With DFT-PBE, we obtain for ordered Sn0.5Si1.5GeC (Cm) a volume of 17.1 Å³ per atom.
Calculations on ZrVN2 (P4/mmm) with DFT-PBEsol yield a density of 6.812 g/cm³, a mean distance to the nearest neighbour of 2.180 Å, a lattice constant a of 3.084 Å, a lattice constant c of 4.363 Å and a mean distance from the V site to its 6 nearest neighbours of 2.181 Å.
With MACE-MPA-0+D3(BJ) (machine-learned potential), we obtain for ordered Hf0.5Zr0.5O2 (P-4m2) (uniaxial [001] strain of -1%) an energy relative to the unstrained cell of 1.054 meV/atom and a uniaxial stress, positive in tension of -3.039 GPa.
With DFT-PBEsol, we obtain for Ru3Co2Ni (Cmmm) a density of states within about 0.2 eV of the Fermi level of 1.245 states/eV per atom, a spin polarisation near the Fermi level of 3.01 % and a largest spin moment on one atom of 0.825 μB.
Calculations on SbFeNAs (R3m) with PBE+D3(BJ) (remark: doubtful) yield a density of 7.356 g/cm³, a mean distance to the nearest neighbour of 2.317 Å, a lattice constant a of 3.078 Å, a lattice constant c of 21.99 Å and a mean distance from the Fe site to its 3 nearest neighbours of 1.863 Å.
With MACE-MPA-0 (machine-learned potential), we obtain for AuIn3 (Immm) a shear modulus (Hill average) of 5.47 GPa, a Young's modulus (Hill average) of 15.73 GPa, a Poisson's ratio (Hill average) of 0.436, a longitudinal speed of sound in a polycrystal of 2.335 km/s, a transverse speed of sound in a polycrystal of 0.785 km/s and an elastic Debye temperature of 90.58 K.
Calculations on a 2D slab of Sb2SeTe2 with PBE+D3 (remark: doubtful) yield an ionization potential of 5.52 eV.
Calculations on magnesium metagermanate ilmenite with r2SCAN+rVV10 yield a shear modulus (Hill average) of 109.9 GPa, a Young's modulus (Hill average) of 276.9 GPa, an elastic constant C11 of 388.0 GPa, an elastic constant C12 of 147.7 GPa and an elastic constant C13 of 90.48 GPa.
With WC, we obtain for L12 TiPd3 (Pm-3m) a bulk modulus of 208 GPa.
Calculations on TiTaAl4 (Amm2) with DFT-PBEsol yield a formation energy of -0.34 eV per atom.
With DFT-PBE, we obtain for PbCdSe2 (Pmn21) a hole mass (harmonic mean over directions) of 0.535 m_e.
Calculations on TiTa (Pm-3m) with rev-vdW-DF2 yield a density of states within about 0.2 eV of the Fermi level of 2.002 states/eV per atom, a mean Fermi velocity of 3.757 10⁵ m/s and an energy relative to the P-6m2 structure of -43.13 meV/atom.
With DFT-HSE06, we obtain for pyrochlore AgTaO3 (Fd-3m) (+2.4% biaxial strain in the (110) plane, other dimensions held) a theoretical smallest direct gap of 3.066 eV.
With DFT-PBEsol, we obtain for NiCdO4 (Imma) (pressure: 9 GPa) a volume of 12.0 Å³ per atom.
Calculations on FeCo4Ni3 (P-4m2) with MEAM (force field) yield an elastic constant C44 of 99.42 GPa, a Poisson's ratio (Hill average) of 0.309, a longitudinal speed of sound in a polycrystal of 5.995 km/s, a transverse speed of sound in a polycrystal of 3.149 km/s and an elastic Debye temperature of 469.1 K.
With SevenNet-l3i5 (machine-learned potential), we obtain for Sn3SiC4 (P-43m) (+1.6% biaxial strain in the (001) plane, other dimensions held) an energy relative to the unstrained cell of 6.814 meV/atom and a mean in-plane stress, positive in tension of 4.521 GPa.
With DFT-PBEsol, we obtain for BaAlBO3F2 (P-62c) ((0001)-plane biaxial strain: -0.5%) an energy relative to the unstrained cell of 0.414 meV/atom and a mean in-plane stress, positive in tension of -1.008 GPa.
With SevenNet-l3i5+D3(BJ) (machine-learned potential), we obtain for ZrGe2SiO8 (Immm) a volume of 10.0 Å³ per atom.
Calculations on a sheet of Hf3VS8 with DFT-PBEsol yield a formation energy of -1.37 eV per atom.
With DFT-r2SCAN, we obtain for Co3Pd (Imm2) (-3% uniaxial strain along [100], other dimensions held) a theoretical band gap of 0.00 eV.
Calculations on SnSi7C8 (Cm) (+3% shear strain between [001] and [010]) with DFT (LDA) yield a hole mass (harmonic mean over directions) of 0.722 m_e, an energy relative to the unstrained cell of 5.463 meV/atom and a shear stress of 5.470 GPa.
Calculations on BaSrTi2O6 (P4/mmm) (-1% uniaxial strain along [110]) with DFT-PBE (remark: doubtful) yield a hole mass (harmonic mean over directions) of 1.179 m_e.
Calculations on Lu2O3 (R-3c) (on the lattice of In2O3) with DFT-PBEsol yield a theoretical band gap of 4.03 eV. Measurements on unstrained Lu2O3 (cubic, Ia-3) find a band gap of 5.8 eV.
Calculations on manganese disulfide (Pnnm) (uniaxial [100] strain of +1.5%) with DFT-r2SCAN yield a net magnetic moment of 0.00 μB per atom.